Within HSE06, C20H11NO2 (space group No. 15) is found to have a calculated bandgap energy of 2.65 eV. Within r2SCAN, ZrTa2Ga4 (space group I4/mmm) is found to have a mean imaginary part of the interband dielectric function from 800 to 2500 nm of 38. NbMnRu2 (space group No. 123) was studied in r2SCAN, where its ρ × λ (worst axis) equals 24.3 ×10⁻¹⁶ Ω m². Pd2AsSe (space group P21/c) was studied in r2SCAN, where its mean net atomic charge of Pd from Bader analysis equals 0.06 e, its mean net atomic charge of As from Bader analysis equals 0.15 e and its mean net atomic charge of Se from Bader analysis equals -0.28 e. PdAu2Ga4 (space group No. 12) was studied in r2SCAN, where its ε″ (interband, 0.5 eV) equals 53, its ε″ (interband, 0.75 eV) equals 59, its ε″ (interband, 1 eV) equals 53, its ε″ (interband, 1.25 eV) equals 39, its ε″ (interband, 1.5 eV) equals 29 and its ε″ (interband, 2 eV) equals 23. Within r2SCAN, Y3Fe2Ru4 (space group P-1) is found to have a d_NN(Fe–Ru) of 2.58 Å, a nearest-neighbour spacing d(Fe–Fe) of 2.60 Å and a d_NN(Y–Ru) of 3.01 Å. Within r2SCAN+rVV10, C12H8Br2O2S (space group No. 15) is found to have an electric field gradient V_zz at O of 11.9 ×10²¹ V/m², an O-site field-gradient asymmetry parameter of 0.22, an abs(C_Q) for O of 7.36 MHz, a highest NQR transition frequency for O of 2.19 MHz, an electric field gradient V_zz at S of -0.83 ×10²¹ V/m² and a S-site field-gradient asymmetry parameter of 0.97. Ru-99 Mossbauer data on TaMnRuIr (space group No. 216) was studied in r2SCAN, where its chemical isomer shift of Ru relative to ruthenium metal equals -0.25 mm/s and its Mössbauer quadrupole coupling of ruthenium equals 0.00 mm/s.